DFT results

Compound & Space group & Theory & avg. distance from C to its 6 NNs [Å] & avg. distance from B to its 6 NNs [Å] \\
\hline
HfZr2BC & C2/c & r2SCAN & 2.337 & 2.386 \\
Ta2Nb2W4BC3 & Cm & r2SCAN & 2.162 & 2.168 \\
Ti6Ga2BC & C2/m & r2SCAN & 2.125 & 2.178 \\